{"formula": "KAlSTe", "sg": "I212121", "xc": "PET-OMAD-S (machine-learned potential)", "mean atomic volume [Å3/atom]": 30.1}
{"formula": "La₃GaO₆", "sg": "Cmc2₁", "case": "H replacing O (site 1 of 4), 1 in 24", "xc": "DFT-HSE06", "substitution energy [eV]": 5.37}
{"formula": "KAg₂FeV₂O₈", "sg": "P3̄", "case": "neutral K-on-Ag antisite defect, 42-atom cell, from the pure elements", "xc": "BEEF-vdW", "remark": "not the ground state; doubtful: it includes the strain energy of another functional's geometry", "E_f [eV]": -2.36}
{"formula": "PtNiCu₃ (0 1 0) surface", "sg": "Imm2", "case": "5.3 Å film", "xc": "DFT-HSE06", "net magnetic moment μ [μB/atom]": 0.19}
{"formula": "BaRh₂In (101̄0) surface", "sg": "P6₃/mmc", "case": "12.0 Å film", "xc": "DFT-r2SCAN", "mean NN distance [Å]": 2.675, "vertical distance between the film's topmost and bottommost nuclei [Å]": 11.00, "minimum distance between any two atoms [Å]": 2.583}
{"formula": "Y5CuTe4", "sg": "I4/m", "case": "Ag substituting for Cu, 1 in 4", "xc": "r2SCAN+SOC", "remark": "doubtful: it includes the strain energy of another functional's geometry", "substitution energy [eV]": -0.05}
{"formula": "Y₄AuCu₂Zn", "sg": "R3̄m", "case": "Li replacing Au, 1 in 4", "xc": "DFT-HSE06", "electronic density of states near the Fermi level (within about 0.4 eV) [states/eV per atom]": 0.566}
{"formula": "Mg₄CuGa", "sg": "C2/c", "xc": "DFT-r2SCAN", "mean atomic volume [Å3/atom]": 19.3}
{"formula": "AgCu₅Zn₄", "sg": "P4/mmm", "case": "Mg replacing Ag, 1 in 4", "xc": "DFT-PBEsol", "electronic density of states near the Fermi level (within about 0.4 eV) [states/eV per atom]": 0.247}
{"formula": "Ti₃Pt₂NiSi₃ (0 1 0) surface", "sg": "Imm2", "case": "12.2 Å film", "xc": "DFT-PBEsol", "E_vac − E_VBM [eV]": 4.45}
{"formula": "La₄Cu₄S₇O", "sg": "R3m", "xc": "GW (G0W0@r2SCAN)", "calculated band gap Eg [eV]": 2.42}
{"formula": "HfTaN₂ (101̄0) surface", "sg": "P3̄m1", "case": "10.3 Å film", "xc": "DFT (LDA)", "remark": "doubtful: it includes the strain energy of another functional's geometry", "surface energy γ [J/m^2]": 0.62}
{"formula": "InGa₂P₂As", "sg": "P3m1", "case": "C replacing As (site 2 of 2), 1 in 6", "xc": "DFT (LDA)", "calculated max. energy gap near EF [eV]": 0.477, "calculated HOMO-LUMO gap [eV]": 0.000}
{"formula": "Nb6Mo5Pt", "sg": "Immm", "xc": "DFT-r2SCAN", "electronic density of states near the Fermi level (within about 0.4 eV) [states/eV per atom]": 0.562}
{"formula": "HfSnTe₄", "sg": "P3m1", "case": "Pb replacing Sn, 1 in 4", "xc": "r2SCAN+rVV10", "electronic density of states near the Fermi level (within about 0.4 eV) [states/eV per atom]": 0.318}
{"formula": "Hf3Co2Ga4", "sg": "P-6", "xc": "SevenNet-0 (machine-learned potential)", "remark": "doubtful: it relaxed to a cell whose proportions differ from the given one's by over 8%", "elastic stiffness constant C44 [GPa]": 31.59, "polycrystalline Poisson's ratio ν (Hill average)": 0.425}
{"formula": "cubic perovskite BaZrO₃", "case": "Co replacing Zr, 1 in 8", "xc": "PBEsol+SOC", "remark": "doubtful", "net spin magnetic moment per cell [μ_B]": 1.003, "largest local magnetic moment (spin contribution) [μ_B]": 0.759}
{"formula": "Sr₂IrNi", "sg": "R3m", "case": "neutral Sr interstitial, 28-atom cell, from the pure elements", "xc": "DFT-HSE06", "remark": "doubtful: it includes the strain energy of another functional's geometry", "E_f [eV]": 2.02}
{"formula": "Ca₃ZnMnO₆", "sg": "R3̄c", "case": "Cu replacing Zn, 1 in 4", "xc": "DFT-r2SCAN", "remark": "not the ground state; doubtful", "net spin magnetic moment per cell [μ_B]": 11, "largest local magnetic moment (spin contribution) [μ_B]": 2.609}
{"formula": "CdHgTe₂", "sg": "Pm", "case": "Ga replacing Hg (site 1 of 3), 1 in 6", "xc": "DFT-PBEsol", "calculated HOMO-LUMO gap [eV]": 0.000}
{"formula": "V₅Cr", "sg": "P6₃/mmc", "xc": "DFT-PBEsol", "electronic density of states near the Fermi level (within about 0.4 eV) [states/eV per atom]": 0.725, "G_VRH [GPa]": 76.90, "Hill Young's modulus EH [GPa]": 204.9, "elastic stiffness constant C11 [GPa]": 312.0, "elastic stiffness constant C12 [GPa]": 134.2, "elastic stiffness constant C13 [GPa]": 160.4}
{"formula": "HfTiPt₂Se₈", "case": "Nb replacing Pt (site 1 of 2) in a sheet, 1 in 4", "xc": "HISS", "calculated max. energy gap near EF [eV]": 1.359, "calculated HOMO-LUMO gap [eV]": 1.359, "net spin magnetic moment per cell [μ_B]": 1, "largest local magnetic moment (spin contribution) [μ_B]": 0.522}
{"formula": "La₂CoGe₂", "sg": "C2/m", "case": "Y replacing La (11-fold site), 1 in 12", "xc": "DFT-PBEsol", "electronic density of states near the Fermi level (within about 0.4 eV) [states/eV per atom]": 0.818}
{"formula": "MgLa₃Y₂", "sg": "P4/mmm", "xc": "DFT-PBEsol", "formation energy from the elements [eV atom⁻¹]": 0.00}